Q: What does DFT-PBE give for P substituting for Te (3-fold site) in a sheet of Sb2Te3 (16.7% P) (remark: doubtful)?
A: The WF is 5.01 eV.

Q: What does DFT-r2SCAN give for triclinic CdMgZnO3 in P1?
A: The Mg–neighbour distance averaged over the 4 closest atoms is 1.975 Å.